* PdIrCaGe2 [#119]: r2SCAN (remark: metallic, and in good metals electrons carry most of the heat) bulk over shear modulus 2.78, longitudinal sound speed 4.24 km/s, transverse sound speed 2.09 km/s, mean sound speed 2.35 km/s, Debye temperature 265 K, minimum lattice thermal conductivity 0.68 W/(m K)
* WMo3B4 [Amm2]: r2SCAN (remark: metallic, and in good metals electrons carry most of the heat) bulk over shear modulus 1.60, longitudinal sound speed 7.68 km/s, transverse sound speed 4.48 km/s, mean sound speed 4.97 km/s, Debye temperature 680 K, minimum lattice thermal conductivity 2.0 W/(m K)